Simulation summary

Crystal; Space group; Case; Theory; Remark; Result
O migration toward the interior of θ-CuAl₂ at its Al-terminated (001) surface; -; O at 1.4 at./nm², from its strongest binding site on the surface to its strongest within 2.15 Å below it; r2SCAN+rVV10 + harmonic transition-state theory on rescaled rev-vdW-DF2 geometries and vibrations; not checked against measurements; "log10 of the rate constant in s⁻¹ (200 °C) -8.5; log10 of the rate constant in s⁻¹ (300 °C) -4.8; log10 of the rate constant in s⁻¹ (400 °C) -2.1"
monoclinic AlCu; C2/m, monoclinic; β = 125°; r2SCAN + defect scattering theory; "not checked against measurements; this defect holds the excess only above a site fraction of about 6e-04 at 400 °C"; residual resistivity per at.% of excess Al (dilute limit, with Al on Cu's site as the compensating defect, at the 2a Cu site) 3.00 μΩ cm
yttrium aluminum garnet (YAG); -; Cᵢ defect; r2SCAN with HSE06 band edges; "a lower state may be missing; a charge may not be stable; the host's gap may be too narrow"; "transition level above valence band (+1/0) 3.95 eV; transition level below conduction band (+1/0) 2.31 eV; transition level above valence band (0/-1) 4.18 eV; transition level below conduction band (0/-1) 2.08 eV"
AlN(10-10), with one NH2 on each top Al and one H on each top N; -; "reaction N-AlMe2* + N2H4 → N-AlMe(NHNH2)* + CH4 (co-reactant's ligand exchange; following N-H* + AlMe3 → N-AlMe2* + CH4; the grafted Al is bonded to one N and one NH2 of the surface), 0.93 nm² cell"; r2SCAN+rVV10; the saddle covers only part of the step; lower bound on the transition state's imaginary frequency 1068 cm-1
amorphous SiO2 with 4.1 OH per nm²; -; "reaction [C5H9O2]* + Mo(CO)6 → [C5H9O2]Mo(CO)5* + CO at a full inhibitor layer of pivalic acid (bound by tBuCOOH + OH* → C5H9O2* + H2O; 2.8 per nm²), less one molecule per cell,, 1.45 nm² cell"; r2SCAN+rVV10; "not checked against measurements; one patch of a glass that a learned potential made; the slab has a lower form"; reaction energy (from the separated reactants to the adsorbed products) 0.32 eV
hydroxylated m-HfO₂(1̄11) with terminal and bridging OH coverages of 2.3 and 2.3 nm⁻²; -; "surface Hf atom (bonded to 7 O, and to Cl of the adsorbate; 2.0 Å below the adsorbate-free surface's top heavy atom) beside intact adsorbed Si2Cl6, surface concentration Γ = 0.76 nm⁻²"; HSE06 ΔSCF on r2SCAN+rVV10 geometries; "its lab check passed, but had no case like this; partly dissociated, with a bond stretched by over 18%; at best metastable, as a reacted form is lower; less sure for a transition metal in a compound"; core-level Hf 4f7/2 binding-energy shift (relative to the substrate's own line) 0.26 eV
the aqueous cleavage of the Ge-Si bond of Ge(GeH3)2(OH)-SiH3 (a cluster model of SiGe) by water; -; 3 further explicit waters, in pure water, an alternative to the lowest path found, direct path with no adduct; ωB97M-V/C-PCM//B3LYP-D4; "this method missed its lab check; rough, as a constrained structure stands in for a saddle; ωB97M-V's barriers for Ge and SiGe are far above those from measured etch rates"; Gibbs energy barrier at 25 °C (largest rise from the reactants or any minimum reached first) 185.1 kJ/mol
Zn(CH₃)₂ + HCl → Zn(CH₃)Cl + CH₄ TS (protolysis, gas phase); -; S = 0 pathway; ωB97X-D3(BJ); -; "H-C distance (forming bond) 1.55 Å; H-C Mayer bond order (forming bond) 0.27"